First-principles data

At the GGA-PBEsol level, the (100) surface of WPt5 (Cmmm) (3.9 Å film) shows a surface energy σ of 2.36 J m-2.

At the r2SCAN+rVV10 level, the (110) Ni2CuSb surface (Fm-3m) (6.3 Å film) shows a surface energy σ of 1.41 J m-2.

According to r2SCAN+SOC, the (100) Ca2Sc2Sb2P surface (I4/mmm) (12.1 Å film) (remark: doubtful: it includes the strain energy of another functional's geometry) has a surface energy σ of 0.65 J m-2.

At the DFT-LDA level, the (001) surface of HfPdAu2 (Pmmn) (10.0 Å film) (remark: doubtful: it includes the strain energy of another functional's geometry) shows a surface energy σ of 1.81 J m-2.

At the HSE level, the (100) surface of Hf2Ga2Al (Fdd2) (9.3 Å film) (remark: doubtful: it includes the strain energy of another functional's geometry) shows a surface energy σ of 1.77 J m-2.

At the DFT-LDA level, the (100) surface of SrLa2Sn2 (P4/mbm) (9.0 Å film) (remark: doubtful: it includes the strain energy of another functional's geometry) shows a surface energy σ of 0.92 J m-2.

According to N12, the (001) ZrCo4Ge6 surface (I-42m) (4.3 Å film) (remark: doubtful: it includes the strain energy of another functional's geometry) has a surface energy σ of 1.64 J m-2.

According to HSE, the (10-10) surface of La2Pd6Al (P-3m1) (5.0 Å film) (remark: doubtful: it includes the strain energy of another functional's geometry) has a surface energy σ of 1.15 J m-2.